Computed values

Compound  Space group  System  Theory  Remark  Result
TlGeF2Br  P21/m  sheet, 1 layer  DFT-LDA  doubtful: the cell may not be fully relaxed  electron affinity 3.19 eV
hexagonal Ti2Al  P-62m, No. 189  -  DFT (PBEsol)  -  volume per atom 16.3 A^3/atom